DFT results

r²SCAN+rVV10 run on Na2Ag2CaBr6 in C2/m finished: electrons per atom (filled shells, Ag 4d) = 9.9, band centre from the valence band top (filled shells, Ag 4d) = -1.86 eV, electrons per atom (filled shells, Br 4p) = 5.7, band centre from the valence band top (filled shells, Br 4p) = -2.06 eV
r2SCAN run on ScMg5In2 in Amm2, orthorhombic finished: electrons per atom (filled shells, Sc 3d) = 2.1, band centre from the Fermi level (filled shells, Sc 3d) = -1.31 eV, electrons per atom (filled shells, In 5s) = 1.6, band centre from the Fermi level (filled shells, In 5s) = -5.82 eV, electrons per atom (filled shells, In 5p) = 3.5, band centre from the Fermi level (filled shells, In 5p) = -2.44 eV
r²SCAN+rVV10 run on Tl2SbCl5 in C2 finished: electrons per atom (filled shells, Tl 6s) = 2.0, band centre from the valence band top (filled shells, Tl 6s) = -3.33 eV, electrons per atom (filled shells, Tl 6p) = 0.7, electrons per atom (filled shells, Sb 5s) = 1.9, band centre from the valence band top (filled shells, Sb 5s) = -7.30 eV, electrons per atom (filled shells, Sb 5p) = 2.0
r2SCAN run on CeAgAsO in P4/nmm finished: electrons per atom (filled shells, Ce 5d) = 1.6, band centre from the Fermi level (filled shells, Ce 5d) = -4.47 eV, electrons per atom (filled shells, Ce 4f) = 1.1, band centre from the Fermi level (filled shells, Ce 4f) = -1.66 eV, electrons per atom (filled shells, Ag 4d) = 9.8, band centre from the Fermi level (filled shells, Ag 4d) = -4.93 eV
r2SCAN run on LiBa2Cu3O6 in Fmmm, orthorhombic finished: electrons per atom (filled shells, Ba 5p) = 5.9, band centre from the valence band top (filled shells, Ba 5p) = -11.73 eV, electrons per atom (filled shells, Cu 3d) = 9.2, band centre from the valence band top (filled shells, Cu 3d) = -3.38 eV, electrons per atom (filled shells, O 2p) = 5.2, band centre from the valence band top (filled shells, O 2p) = -3.16 eV
r²SCAN+rVV10 run on C11H8F7N2O3PS in Pc, monoclinic finished: electrons per atom (filled shells, C 2p) = 2.6, band centre from the valence band top (filled shells, C 2p) = -4.90 eV, electrons per atom (filled shells, H 1s) = 0.7, band centre from the valence band top (filled shells, H 1s) = -5.58 eV, electrons per atom (filled shells, P 3p) = 1.1, band centre from the valence band top (filled shells, P 3p) = -7.38 eV
r²SCAN+U run on CaMo3(BO3)4 in C2, monoclinic finished: electrons per atom (filled shells, Mo 4d) = 3.9, band centre from the valence band top (filled shells, Mo 4d) = -3.21 eV, electrons per atom (filled shells, B 2p) = 1.0, band centre from the valence band top (filled shells, B 2p) = -6.13 eV, electrons per atom (filled shells, O 2p) = 5.0, band centre from the valence band top (filled shells, O 2p) = -4.55 eV
r2SCAN run on La2Pd4AgZn3 in P-4m2, tetragonal finished: electrons per atom (filled shells, Ag 4d) = 9.8, band centre from the Fermi level (filled shells, Ag 4d) = -4.98 eV, electrons per atom (filled shells, Zn 3d) = 10, band centre from the Fermi level (filled shells, Zn 3d) = -7.33 eV
r2SCAN run on K14In4O13 in P21/c, monoclinic finished: electrons per atom (filled shells, K 3p) = 6.0, band centre from the valence band top (filled shells, K 3p) = -12.62 eV, electrons per atom (filled shells, In 5s) = 0.7, band centre from the valence band top (filled shells, In 5s) = -4.94 eV, electrons per atom (filled shells, In 5p) = 0.9, band centre from the valence band top (filled shells, In 5p) = -1.72 eV
r2SCAN run on Ba3Ga10GeO20 in C2/m finished: electrons per atom (filled shells, Ge 4s) = 0.6, band centre from the valence band top (filled shells, Ge 4s) = -7.04 eV, electrons per atom (filled shells, Ge 4p) = 0.9, band centre from the valence band top (filled shells, Ge 4p) = -3.96 eV, electrons per atom (filled shells, O 2p) = 5.0, band centre from the valence band top (filled shells, O 2p) = -1.96 eV
r2SCAN run on kröhnkite-type Na2Cd(SO4)2·2H2O finished: electrons per atom (filled shells, Cd 4d) = 10, band centre from the valence band top (filled shells, Cd 4d) = -5.97 eV, electrons per atom (filled shells, H 1s) = 0.4, band centre from the valence band top (filled shells, H 1s) = -7.18 eV, electrons per atom (filled shells, S 3p) = 1.2, band centre from the valence band top (filled shells, S 3p) = -5.93 eV
r²SCAN+rVV10 run on La5Sn2Te2 in Cmce, orthorhombic finished: electrons per atom (filled shells, Sn 5p) = 2.8, band centre from the Fermi level (filled shells, Sn 5p) = -1.88 eV, electrons per atom (filled shells, Te 5s) = 1.6, band centre from the Fermi level (filled shells, Te 5s) = -12.05 eV, electrons per atom (filled shells, Te 5p) = 4.4, band centre from the Fermi level (filled shells, Te 5p) = -3.86 eV